Calculated properties

At the r²SCAN level, an In_Si center in 4H-silicon carbide (4H, hexagonal Si site, charge state -1) shows an In off-site displacement Δr of 0.01 angstrom. According to r²SCAN, an In_Ga center in β-gallium(III) oxide (neutral defect on the octahedrally coordinated Ga site) has an In off-site displacement Δr of 0.04 angstrom.